Computed values

- W2HI5 in Amm2: r2SCAN+U+rVV10 density 5.94 g/cm3, formation energy with respect to competing phases 136 meV atom⁻¹
- TcTiMn2O6 in R3: the learned potential PET-OMATPES, at its own relaxed structure and not DFT's volume V after geometry optimisation with a machine-learned force field 11.01 Å^3/atom, MLFF-predicted E_form after MLFF relaxation -2.293 eV atom⁻¹, ΔE_MLIP vs. competing phases (all phases MLIP-relaxed) 17 meV atom⁻¹
- Nb2BN in Cmcm: GGA-PBE density 7.86 g/cm3, formation energy with respect to competing phases 17 meV atom⁻¹, cohesion energy 7.33 eV atom⁻¹, D(E_F) 0.29 per eV per atom; vs experiment: density 7.85 g/cm³ (orthorhombic, powder, X-ray density, nitrogen-deficient Nb2BN(1-x), X-ray diffraction)
- Ta2Se in P4/nmm: vdW-DF-cx density 13.20 g/cm3, formation energy with respect to competing phases -10 meV atom⁻¹, D(E_F) 0.65 per eV per atom
- InCoSr6Si in Immm: r²SCAN cell volume per atom 36.7 Å^3/atom
- Rb2Lu3AuO6 in R-3m: DD-r2SCANH with spin-orbit coupling theoretical band gap 4.29 eV
- Mo3TlO8 in P-3m1: r²SCAN density 4.82 g/cm3, formation energy with respect to competing phases 43 meV atom⁻¹, cohesion energy 5.42 eV atom⁻¹
- LiKP2S6 in P1: r²SCAN electronic contribution to the dielectric constant from r2SCAN 4.51
- Ni4MgNa3O8 in P2/m: r²SCAN formation energy with respect to competing phases 19 meV atom⁻¹, cohesion energy 4.45 eV atom⁻¹
- CaFe4O6 in Cmcm: r2SCAN+U (remark: the magnetic order is undecided) magnetic moment 0.00 μB per atom
- Ti10Mo3Al7 in R-3m: GGA-PBE magnetic moment 0.00 μB per atom
- LaSb5O12 in R-3m: r²SCAN magnetic moment 0.00 μB per atom